Computed values

r2SCAN meta-GGA predicts that NaAgAl2(CO3)2(OH)4(10-1) (C2/m) has an E_surf of 0.41 J/m^2. HSE06 hybrid DFT gives Mo7S13 (Pmn21) a calculated band gap of 0.47 eV. r2SCAN meta-GGA gives AuPdIr2RhZr(001) (C2/m) (remark: on (001), O next to Pd, H to Au and Pd) an Ea(H2O(g) dissociative adsorption, r2SCAN) of 1.27 eV, a DFT-r2SCAN reaction barrier for H2O dissociation from the adsorbed molecular precursor of 1.62 eV and an ETS(H2O dissociation, r²SCAN) of 1.27 eV. r2SCAN+rVV10 predicts that Sm(SeO4)(OH) (P-1) has a density of 4.69 g/cm3 and a decomposition energy ΔEd (compound minus competing phases) of -39 meV per atom. r2SCAN meta-GGA predicts that GaAlO3 (R3c) has an enthalpy of formation of -2.68 eV/atom. r2SCAN meta-GGA predicts that GaGd3O (Pm-3m) has a density of 8.61 g/cm3, a decomposition energy ΔEd (compound minus competing phases) of 55 meV per atom, a cohesive energy (E_coh) of 5.03 eV/atom and a total DOS at the Fermi energy of 0.41 per eV per atom. r2SCAN+U predicts that copper molybdate-III (P-1) has an incompressibility of 106 GPa. As measured, it has a bulk modulus of 67 GPa (α, powder, second-order Birch-Murnaghan fit, B0' fixed at 4, high-pressure XRD). r2SCAN meta-GGA gives TaZrBaKO6 (P4/nmm) a density of 6.53 g/cm3, a decomposition energy ΔEd (compound minus competing phases) of -22 meV per atom and a cohesive energy (E_coh) of 6.64 eV/atom. r2SCAN meta-GGA gives Pt2FeV3 (P4/mmm) a density of 12.27 g/cm3, a decomposition energy ΔEd (compound minus competing phases) of 141 meV per atom, a cohesive energy (E_coh) of 5.38 eV/atom and a total DOS at the Fermi energy of 0.85 per eV per atom. r2SCAN meta-GGA predicts that AlZn3Ir4Os4Ta3Ti (P-43m) has an incompressibility of 273 GPa. r2SCAN meta-GGA predicts that Pt7Al (Fm-3m) has a density of 19.19 g/cm3, a decomposition energy ΔEd (compound minus competing phases) of 27 meV per atom, a cohesive energy (E_coh) of 5.77 eV/atom and a total DOS at the Fermi energy of 1.16 per eV per atom. r2SCAN+rVV10 gives BePdNi(110) (P4/nmm) an electron work function of 5.03 eV. r2SCAN meta-GGA predicts that Y2Li2Ge3 (Cmcm) has a modulus of rigidity of 53 GPa and a modulus of elasticity of 128 GPa. r2SCAN meta-GGA gives NbTi2ScZn2O10(102) (Pbcm) an E_surf of 0.86 J/m^2. r2SCAN+U gives ScWO5 (C2/c) (remark: the magnetic order is undecided) a largest atomic magnetic moment of 0.81 Bohr magnetons, a magnetic polarization J of 0.10 T and a lowest energy among non-FM spin configurations, referenced to FM of 0.0 meV per magnetic atom. r2SCAN+rVV10 gives TiBiYO6 (P312) a calculated smallest direct gap of 2.36 eV. r2SCAN+rVV10 gives silicon carbide (SiC) (R3m) an enthalpy of formation of -0.32 eV/atom. As measured, SiC (cubic, beta, F-43m) has a formation enthalpy of -65.3 kJ/mol (298.15 K). r2SCAN+rVV10 gives NbRbOBr4 (C2) a magnetization M of 0.00 μ_B/atom. r2SCAN+rVV10 predicts that Na4Si3B3O12I (P-43n) has a modulus of rigidity of 52 GPa and a modulus of elasticity of 133 GPa. r2SCAN meta-GGA predicts that Zr2ScC2N (P-3m1) has an atomic volume of 12.7 Å^3/atom. a search for surface states (r2SCAN) gives Zn2CdMg2S5 (Pm) (remark: may differ on a face or cut of like energy) a calculated energy range of the band gap covered by surface states of 0.24 eV, a calculated extent of occupied surface states into the band gap of 0.24 eV and a calculated extension of empty surface states into the gap from the conduction band edge of 0.00 eV. r2SCAN meta-GGA gives calcium arsenate (Ca3(AsO4)2) (R-3c) a magnetization M of 0.00 μ_B/atom. r2SCAN+D4 gives rock-salt LaSb (Fm-3m) a density of 6.18 g/cm3 and a total DOS at the Fermi energy of 0.063 per eV per atom. r2SCAN meta-GGA gives TaThN3(110) (Pnma) an E_surf of 1.74 J/m^2. DFT (PBEsol) gives Zr8YSrC3N7 (P2/m) a calculated band gap of 0.00 eV. r2SCAN meta-GGA gives Co2V3B4(121) (Immm) an E_surf of 2.93 J/m^2. r2SCAN+rVV10 predicts that AgY2LiTe4 (P-4) has an enthalpy of formation of -1.28 eV/atom. an optimally tuned hybrid (PBE-based) predicts that calcium pyroarsenate (Ca2As2O7) (C2/c) has an optimally tuned αSR of 31.7 % and a spread of the Wannier function used for tuning of 0.90 Å². r2SCAN meta-GGA gives Nb3BiNa11KO16 (P1) an enthalpy of formation of -2.18 eV/atom. r2SCAN+rVV10 predicts that TaAg3F8 (P1) has a density of 7.01 g/cm3, a decomposition energy ΔEd (compound minus competing phases) of -28 meV per atom and a cohesive energy (E_coh) of 4.45 eV/atom. the Bethe-Salpeter equation (on r2SCAN's bands) predicts that AuNa23Si12O36 (P1) has a BSE binding energy of the lowest singlet exciton of 1.961 eV and an energy of the lowest singlet exciton relative to the lowest triplet of 769.9 meV. r2SCAN meta-GGA gives Ti5Ge4 (Pnma) a magnetization M of 0.00 μ_B/atom.